At the HSEsol level, Cu2AlBS4 [I-4] shows an energy of formation of -0.7 eV/atom.
At the r2SCAN+U level, Li₄Ni₃Ti₃Sb₂O₁₆ [C2] shows a largest atomic moment of 1.69 μB, a magnetisation of 0.00 T and a lead of parallel spins over the best other order of -4 meV per magnetic atom.
At the r2SCAN+U level, Co3(P2O7)2 [P21/c] shows a free path beyond which half of the heat is carried at 300 K by the Boltzmann equation in r2SCAN+U of 17.4 nm and a share of the heat-carrying phonons' scattering that is by four-phonon collisions at 300 K by the Boltzmann equation in r2SCAN+U of 7.9 %.
According to HSEsol, CdSnGeAsP [P1] has a density of 5.84 g/cm³.
At the r2SCAN meta-GGA level, Li₅Sn [P6/mmm] shows a shear modulus of 16 GPa and a Young's modulus of 40 GPa.
According to r2SCAN meta-GGA, CdGeN2 [Pna21] has a lattice thermal conductivity along a at 300 K by the Boltzmann equation in r2SCAN of 23.37 W/(m K), a lattice thermal conductivity along b at 300 K by the Boltzmann equation in r2SCAN of 27.50 W/(m K), a lattice thermal conductivity along c at 300 K by the Boltzmann equation in r2SCAN of 27.46 W/(m K), a free path beyond which half of the heat is carried at 300 K by the Boltzmann equation in r2SCAN of 500.2 nm, a mean lattice thermal conductivity with one isotope of each element at 300 K by the Boltzmann equation in r2SCAN of 26.99 W/(m K) and a share of the heat-carrying phonons' scattering that is by four-phonon collisions at 300 K by the Boltzmann equation in r2SCAN of 3.9 %.
According to r2SCAN meta-GGA, a (210)-oriented Nb₃Co surface [Pm-3n] has a surface energy of 2.6 J/m2.
At the Meep, on r2SCAN level, Ir₆Al₂B [Fm-3m] shows a wire-grid extinction ratio at 365 nm of 30.6 dB and a wire-grid transmittance at 365 nm of 67 %.
At the r2SCAN meta-GGA level, ZrTa₂N₄ [C2/m] shows a shear modulus of 142 GPa and a Young's modulus of 356 GPa.
According to Boltzmann equation in r2SCAN, CaPb₂O₃ [Pnma] has a share of the lattice thermal conductivity that is tunnelling between modes at 300 K by the Boltzmann equation in r2SCAN of 6.19 %, a ratio of the best direction's lattice thermal conductivity to the worst's at 300 K by the Boltzmann equation in r2SCAN of 4.06, a lattice thermal conductivity in its worst direction at 300 K by the Boltzmann equation in r2SCAN of 1.77 W/(m K), a mean width of the phonons, as a share of their frequency, at 300 K by the Boltzmann equation in r2SCAN of 2.44 % and a mean lattice thermal conductivity at 300 K by the Boltzmann equation in r2SCAN of 3.71 W/(m K).
At the r2SCAN+rVV10 level, Mg₂ZnS₃ [Cc] shows a calculated Kane energy of the transition across the least direct gap of 11.02 eV.
At the r2SCAN+rVV10 level, the (101) surface of Nb6MoRu [I4/mmm] shows a surface energy of 3.1 J/m2.